- Ru atom inserted into amorphous Sc2O3, net charge +2, mean of per-cell minimum-energy sites: DFT (r2SCAN) (remark: this method missed its lab check; a learned potential made the glass) first-neighbour distance of the Ru atom 2.01 Å
- an extra Ru atom in amorphous ZrSiO4, charge -1, mean over cells' lowest sites: DFT (r2SCAN) (remark: this method missed its lab check; a learned potential made the glass) first-neighbour distance of the Ru atom 1.99 Å